Calculated properties

## CuMgSe2 [Cmc21]
PET-OMat-S (machine-learned potential) results
remark: without LO-TO splitting
top zone-centre optical mode: 294 1/cm

## Hf4InPd4Sb2Tl [I-4, No. 82]
PET-OMat-S+D3(BJ) (machine-learned potential) results
remark: without LO-TO splitting
top zone-centre optical mode: 203 1/cm